First-principles data

Within TASK, an O vacancy with added H near the interface of orthorhombic Hf0.5Zr0.5O2(100) on amorphous SiO2 (at a depth of 0.3 Å in orthorhombic Hf₀.₅Zr₀.₅O₂, measured from interface 1) (remark: one site in one model; the passivant doesn't stay bonded at the defect; includes a wider rearrangement of the stack; its depth differs with its charge; the same calculation in HSE06 missed its lab check) is found to have an E(+3/+1) − Ev, orthorhombic Hf₀.₅Zr₀.₅O₂ of 2.96 eV.